With DFT (PBE), we obtain for In4AlP5 (11-20) (space group R3m) (slab thickness = 4.1 Å) a CBM depth below vacuum of 3.61 eV. Calculations on a sheet of FeSe (space group P4/nmm) (1L) with rev-vdW-DF2 (remark: doubtful) yield an average nearest-neighbor distance of 2.299 Å, a thickness between the outermost atoms of 2.813 Å and a unit-cell parameter a of 3.637 Å. Calculations on a neutral S-on-Se antisite defect in a sheet of SnPbSSe (supercell size: 36 atoms) with DFT (PBE) (remark: doubtful) yield an IP of 4.58 eV. With optB88-vdW, we obtain for a sheet of PtS2 (space group P-3m1) (3L) an IP of 5.66 eV. With DFT (PBE), we obtain for In4SbAsP2 (space group P-42m) a bulk modulus K of 49 GPa. Calculations on NbAs (1 1 0) (space group I41md) (slab thickness = 4.8 Å) with DFT (PBE) yield a vacuum work function of 4.60 eV. Calculations on Nb (space group Im-3m) with DFT-LDA yield a density of states N(E) averaged over approximately EF ± 0.4 eV of 1.320 states/eV per atom. With DFT (PBE), we obtain for Ba3Sr2Al9 (space group R3m) a calculated energy gap of 0.00 eV. Calculations on Ga2Al2SbAs3 (space group Fmm2) with PET-OMAD-S (machine-learned potential) yield an atomic volume of 24.2 Å^3/atom. Calculations on Sb4SeTe5 (0 1 0) (space group C2/m) (slab thickness = 4.2 Å) with r2SCAN meta-GGA yield a CBM depth below vacuum of 3.60 eV. With HSE06@PBE, we obtain for TaNbO5 (0 1 0) (space group P21/m) (slab thickness = 3.9 Å) an IP of 7.99 eV. With DFT (PBE), we obtain for substitutional Ga in Pd (space group Fm-3m) (1/27 substitution) a unit-cell parameter a of 3.936 Å, a ⟨dNN⟩ (dopant site, 12-fold coordination) of 2.759 Å and a lattice volume change on a per-atom basis of -0.246 %. With DFT (PBE), we obtain for CdIn2Se4 (1 0 1) (space group I-42m) (slab thickness = 5.3 Å) an E_surf of 0.38 J m-2. With MS2, we obtain for HfTiGe2 (space group Amm2) a density of states N(E) averaged over approximately EF ± 0.2 eV of 0.418 states/eV per atom and a Fermi-surface average of vF of 4.159 10⁵ m/s. Calculations on a neutral vacancy on the S sublattice (site 4 of 8) in Zr2WMoS8 (space group P3m1) (supercell size: 36 atoms) with RPBE (remark: doubtful: the average over energy may be far from the value at the Fermi level itself, and can even change the other way) yield a density of states N(E) averaged over approximately EF ± 0.4 eV of 0.200 states/eV per atom. Calculations on LaNi2Ge2 (1 0 0) (space group I4/mmm) (slab thickness = 8.3 Å) with DFT (PBE) (remark: doubtful) yield a density of states N(E) averaged over approximately EF ± 0.2 eV of 0.677 states/eV per atom.